First-principles data

When MoP [P-6m2] is calculated with optB88-vdW, the density of states within about 0.2 eV of the Fermi level is 0.412 states/eV per atom, the mean Fermi velocity is 5.910 10⁵ m/s, the shear modulus (Hill average) is 128.5 GPa, the Young's modulus (Hill average) is 319.9 GPa, the elastic constant C11 is 323.8 GPa and the elastic constant C12 is 116.3 GPa.
We ran PBEsol on CrNiTe2 [P-3m1] (-1.5% uniaxial strain along [11-20]) and found that its lattice constant a is 3.939 Å, its lattice constant c is 5.654 Å, its density is 8.073 g/cm³, its mean distance to the nearest neighbour is 2.649 Å, its shortest distance from Cr to its first shell of neighbours is 2.692 Å and its longest distance from Cr to its first shell of neighbours is 2.827 Å.
We ran PBEsol on tetragonal ZrTaCu2 [P4mm, no. 99] and found that its volume is 16 Å³/atom.
When YScInN3 [P3m1] (-2% uniaxial strain along [0001]) is calculated with PBEsol, the mean electron effective mass is 0.47 m_e.